{"formula": "Nb3W4Mo4", "case": "(100) film, about 14 Å thick (on the ordered crystal's own axes), with Co for the outermost W", "xc": "DFT-PBEsol", "work function [eV]": 4.65}
{"formula": "Br4Cl2K2Nb(110)", "sg": "C2/m", "case": "film thickness 11.7 Å", "xc": "DFT-r2SCAN", "specific surface energy [J/m^2]": 0.07}
{"formula": "Hf3In3Ti2", "sg": "P6_3/mcm", "case": "neutral hafnium on the titanium site (Hf_Ti), 32 atoms/cell", "xc": "DFT-r2SCAN", "density of states N(E) averaged over approximately E_F ± 0.4 eV [states/eV per atom]": 0.923}
{"formula": "AsSe2", "sg": "C2/m", "case": "atomically thin sheet, 1L", "xc": "HSE06+D3", "cleavage energy [J/m^2]": 0.25}
{"formula": "Y2Sc5GaN8", "sg": "C222", "case": "neutral N vacancy (next to 1 Ga, 4 Sc and 1 Y), 32-atom cell, from the pure elements", "xc": "DFT (LDA)", "remark": "doubtful: it includes the strain energy of another functional's geometry", "energy of formation [eV]": 3.39}
{"formula": "Ag4AlGaY6", "sg": "C2/m", "xc": "DFT-HSE06", "computed bandgap energy [eV]": 0.00}
{"formula": "BeLa3AlS7", "sg": "P63", "case": "Ge substituting for Al, 1 in 4", "xc": "DFT-PBEsol", "net spin magnetic moment per cell [μ_B]": 0.989, "max. atomic spin moment m_s [μ_B]": 0.195}
{"formula": "AuCl2IRb4", "sg": "P2/m", "case": "tellurium-for-chlorine substitution (Te_Cl) (site 2 of 2), site fraction 1/8", "xc": "DFT-r2SCAN", "substitutional energy [eV]": 3.32}